r²SCAN + SOC predicts that Y2Ag3ScTe6 (C2/m) has a valence spin splitting of 0.00 meV, a valence spin splitting coefficient α of 0.00 eV Å, a conduction spin splitting of 0.00 meV and a conduction spin splitting coefficient α of 0.00 eV Å.
r²SCAN + SOC predicts that C15H13ClN2O2 (P-1) has a valence spin splitting of 0.00 meV, a valence spin splitting coefficient α of 0.00 eV Å, a conduction spin splitting of 0.00 meV and a conduction spin splitting coefficient α of 0.00 eV Å.
r²SCAN + SOC predicts that In2S3 (P61) has a valence spin splitting of 7 meV, a valence spin splitting coefficient α of 0.08 eV Å and a conduction spin splitting of 0.00 meV.
r²SCAN + SOC predicts that NaLuTe2 (R-3m) has a valence spin splitting of 0.00 meV, a valence spin splitting coefficient α of 0.00 eV Å, a conduction spin splitting of 0.00 meV and a conduction spin splitting coefficient α of 0.00 eV Å.
r²SCAN + SOC gives C8H14Cl2N10 (P-1) a valence spin splitting of 0.00 meV, a valence spin splitting coefficient α of 0.00 eV Å, a conduction spin splitting of 0.00 meV and a conduction spin splitting coefficient α of 0.00 eV Å.
r²SCAN + SOC gives NaLiHfBr6 (P-31c) a valence spin splitting of 0.00 meV, a valence spin splitting coefficient α of 0.00 eV Å, a conduction spin splitting of 0.00 meV and a conduction spin splitting coefficient α of 0.00 eV Å.
r²SCAN + SOC gives Zr(C2O4)(OH)2 (C2/c) a valence spin splitting of 0.00 meV, a valence spin splitting coefficient α of 0.00 eV Å, a conduction spin splitting of 0.00 meV and a conduction spin splitting coefficient α of 0.00 eV Å.
r²SCAN + SOC predicts that CaPbMgO4 (Imma) has a valence spin splitting of 0.00 meV, a valence spin splitting coefficient α of 0.00 eV Å, a conduction spin splitting of 0.00 meV and a conduction spin splitting coefficient α of 0.00 eV Å.
r²SCAN + SOC predicts that LiH2C5O4 (P-1) has a valence spin splitting of 0.00 meV, a valence spin splitting coefficient α of 0.00 eV Å, a conduction spin splitting of 0.00 meV and a conduction spin splitting coefficient α of 0.00 eV Å.
r²SCAN + SOC gives TlAg2InCl6 (R3) a valence spin splitting of 4 meV, a valence spin splitting coefficient α of 0.13 eV Å, a conduction spin splitting of 12 meV and a conduction spin splitting coefficient α of 0.20 eV Å.
r²SCAN + SOC gives Ba2AuScO4 (P4/mmm) a valence spin splitting of 0.00 meV, a valence spin splitting coefficient α of 0.00 eV Å, a conduction spin splitting of 0.00 meV and a conduction spin splitting coefficient α of 0.00 eV Å.
r²SCAN + SOC predicts that BaYBO4 (P2_1/m) has a valence spin splitting of 0.00 meV, a valence spin splitting coefficient α of 0.00 eV Å, a conduction spin splitting of 0.00 meV and a conduction spin splitting coefficient α of 0.00 eV Å.
r²SCAN + SOC gives KZnSF (P63mc) a valence spin splitting of 0.00 meV and a conduction spin splitting of 0.00 meV.
r²SCAN + SOC predicts that KLaTeSe (R3m) has a valence spin splitting of 0.00 meV, a conduction spin splitting of 0.00 meV and a conduction spin splitting coefficient α of 0.05 eV Å.
r²SCAN + SOC gives Sr10Al2ClF25 (Fd-3m) a valence spin splitting of 0.00 meV, a valence spin splitting coefficient α of 0.00 eV Å, a conduction spin splitting of 0.00 meV and a conduction spin splitting coefficient α of 0.00 eV Å.
r²SCAN + SOC predicts that SrPbTeO6 (P-31c) has a valence spin splitting of 0.00 meV, a valence spin splitting coefficient α of 0.00 eV Å, a conduction spin splitting of 0.00 meV and a conduction spin splitting coefficient α of 0.00 eV Å.
r²SCAN + SOC gives C24H46Cl2P2Pd (P-1) a valence spin splitting of 0.00 meV, a valence spin splitting coefficient α of 0.00 eV Å, a conduction spin splitting of 0.00 meV and a conduction spin splitting coefficient α of 0.00 eV Å.
r²SCAN + SOC predicts that Li2PdO2 (Immm) has a valence spin splitting of 0.00 meV, a valence spin splitting coefficient α of 0.00 eV Å, a conduction spin splitting of 0.00 meV and a conduction spin splitting coefficient α of 0.00 eV Å.
r²SCAN + SOC gives Li4BeCl6 (Cc) a valence spin splitting of 0.00 meV and a conduction spin splitting of 0.00 meV.
r²SCAN + SOC gives Ba2ScGaSe5 (Cmc2_1) a valence spin splitting of 0.00 meV, a conduction spin splitting of 0.00 meV and a conduction spin splitting coefficient α of 0.18 eV Å.
r²SCAN + SOC gives LiNbSeS (P-3m1) a valence spin splitting of 0.00 meV, a valence spin splitting coefficient α of 0.00 eV Å, a conduction spin splitting of 0.00 meV and a conduction spin splitting coefficient α of 0.00 eV Å.
r²SCAN + SOC gives NaLiZn2H6 (C2/c) a valence spin splitting of 0.00 meV, a valence spin splitting coefficient α of 0.00 eV Å, a conduction spin splitting of 0.00 meV and a conduction spin splitting coefficient α of 0.00 eV Å.
r²SCAN + SOC predicts that C10H4Ba2O9 (C2/c) has a valence spin splitting of 0.00 meV, a valence spin splitting coefficient α of 0.00 eV Å, a conduction spin splitting of 0.00 meV and a conduction spin splitting coefficient α of 0.00 eV Å.
r²SCAN + SOC predicts that Zn2OF2 (Ibam) has a valence spin splitting of 0.00 meV, a valence spin splitting coefficient α of 0.00 eV Å, a conduction spin splitting of 0.00 meV and a conduction spin splitting coefficient α of 0.00 eV Å.
r²SCAN + SOC gives NaNpTiO6 (P-31c) a valence spin splitting of 0.00 meV, a valence spin splitting coefficient α of 0.00 eV Å, a conduction spin splitting of 0.00 meV and a conduction spin splitting coefficient α of 0.00 eV Å.
r²SCAN + SOC predicts that Li4CuH5 (R-3m) has a valence spin splitting of 0.00 meV, a valence spin splitting coefficient α of 0.00 eV Å, a conduction spin splitting of 0.00 meV and a conduction spin splitting coefficient α of 0.00 eV Å.
r²SCAN + SOC gives Rb3Ga2F9 (P63/mmc) a valence spin splitting of 0.00 meV, a valence spin splitting coefficient α of 0.00 eV Å, a conduction spin splitting of 0.00 meV and a conduction spin splitting coefficient α of 0.00 eV Å.
r²SCAN + SOC gives K5ReO6 (C2/m) a valence spin splitting of 0.00 meV, a valence spin splitting coefficient α of 0.00 eV Å, a conduction spin splitting of 0.00 meV and a conduction spin splitting coefficient α of 0.00 eV Å.
r²SCAN + SOC gives KVO2(IO3)2·H2O (P2_12_12_1) a valence spin splitting of 5 meV, a valence spin splitting coefficient α of 0.08 eV Å and a conduction spin splitting of 9 meV.
r²SCAN + SOC predicts that PbTiO3 (C2/m) has a valence spin splitting of 0.00 meV, a valence spin splitting coefficient α of 0.00 eV Å, a conduction spin splitting of 0.00 meV and a conduction spin splitting coefficient α of 0.00 eV Å.
r²SCAN + SOC gives CsBeBr3 (C2/m) a valence spin splitting of 0.00 meV, a valence spin splitting coefficient α of 0.00 eV Å, a conduction spin splitting of 0.00 meV and a conduction spin splitting coefficient α of 0.00 eV Å.
r²SCAN + SOC gives C14H11Br2Cu2N5 (P-1) a valence spin splitting of 0.00 meV, a valence spin splitting coefficient α of 0.00 eV Å, a conduction spin splitting of 0.00 meV and a conduction spin splitting coefficient α of 0.00 eV Å.